{"formula": "clean (0001) facet of Ru", "case": "TiCl4 adsorbed on a full inhibitor layer of acetylacetone (enol) (bound by Hacac → C5H7O2* + ½ H2; 2.5 per nm²), less one molecule per cell,, lateral cell area: 1.57 nm²", "xc": "r2SCAN+rVV10", "remark": "not checked against measurements", "molecular E_ads, negative for exothermic adsorption [eV]": -1.43}
{"formula": "a regular O atom near the interface of amorphous HfO2 on amorphous InGaZn4O7", "case": "2.0 Å into the amorphous InGaZn4O7 from interface 2, total charge +1, reaction: O-H → H on another O, sought towards the channel's middle", "xc": "r2SCAN + transition-state theory with a kT/h prefactor", "remark": "one path at one site in one model; the reactants have a lower arrangement; not checked against measurements", "log10 of the ZPE-corrected forward rate constant in s⁻¹ at 125 °C": 2.5, "log10 of the ZPE-corrected forward rate constant in s⁻¹ at 400 °C": 7.0}
{"formula": "amorphous InGaZnO4 with one O atom replaced by F", "case": "in place of an O atom that had two Ga neighbors at 1.84 and 1.88 Å and one Zn neighbor at 2.03 Å", "xc": "HISS", "remark": "a learned potential made the glass; not checked against measurements; one site in one model", "reaction energy for filling the oxygen vacancy with ½F2 (charge state 0 → +1, Fermi level at the CBM, negative if favorable) [eV]": -4.14, "reaction energy for filling the oxygen vacancy with ½F2 (charge state +2 → +1, Fermi level at the CBM, negative if favorable) [eV]": -5.00}
{"formula": "fragmentation of adsorbed SiBr2CH3 into CH3 and SiBr2 adspecies on Si-terminated t-WSi2(112)", "xc": "harmonic transition-state theory on optB88-vdW//rev-vdW-DF2", "remark": "the same calculation in rev-vdW-DF2 missed its lab check on barriers; only an estimate, as no saddle converged", "log10 of the rate constant of the forward reaction in s⁻¹ at 200 °C": 0.6, "log10 of the rate constant of the forward reaction in s⁻¹ at 300 °C": 2.7, "log10 of the rate constant of the forward reaction in s⁻¹ at 400 °C": 4.1, "log10 kb (s⁻¹ per site, unit coverages) at 300 °C": 0.9}